DFT results

Crystal, Case, Theory, Remark, ¹¹⁵In C_Q [MHz]
low-density non-crystalline InGaZnO4 (mass density 4.75 g/cm³), "In atom (bonded to 5 O at 2.08 to 2.20 Å), defect-free, melt-quenched sample 8", LAK on r2SCAN geometries, "such values missed their lab check, which had only other elements; a learned potential made the glass; the sign means little, as η is near 1", 124